Calculated properties

With PBEsol, we obtain for Sr$_{2}$Ag$_{2}$NiO$_{2}$Se$_{2}$ [I4/mmm] a magnetization M of 0.08 μB per atom.
Calculations on an Au dopant on a Mo site (Au$_\text{Mo}$) in MgMoN$_{2}$ [P6$_{3}$/mmc] (1 out of 8) with BEEF-vdW yield a substitution energy of 8.79 eV.
Calculations on a Cd dopant on a Cr site (Cd$_\text{Cr}$) in CrN (chromium nitride) [I4/mmm] (1 out of 16) with r2SCAN yield an electronic density of states near the Fermi level (within about 0.4 eV) of 0.372 states/eV per atom, a spin polarization near the Fermi level of -9.77 %, a total magnetic moment per cell of 3.464 μB and a largest atomic spin magnetic moment of 2.453 μB.
With MACE-MPA-0 (machine-learned potential), we obtain for CrPd$_{4}$Au$_{4}$ [I4/mmm] (remark: not the ground state) a lowest ω$_{opt}$(Γ) (< 0 if imaginary) of 73.22 cm^-1.
With rVV10, we obtain for a free-standing 2D crystal of ThSe$_{2}$Cl$_{2}$ [C2/m] (1-layer slab) an energy of cleavage of 0.28 J/m2.
With PBEsol, we obtain for a Ru dopant on a Ti site (Ru$_\text{Ti}$) in BaTiO$_{3}$ (BTO) [Amm2] (1 out of 6) a unit cell dimension a of 3.965 Å, a b of 5.616 Å, a lattice parameter c of 5.618 Å, an avg. dopant–NN distance (6 neighbors) of 1.992 Å and a relative change in volume per atom of -1.409 %.
With r²SCAN+SOC, we obtain for S substituting for C (next to 6 Ti) in HfTi4C2N3 [R3m] (1 in 8) an electronic density of states near the Fermi level (within about 0.4 eV) of 0.335 states/eV per atom.
With PBEsol, we obtain for the (001) surface of Sr5O4 [I4/m] (10.4 Å film) an ionisation energy of 2.27 eV.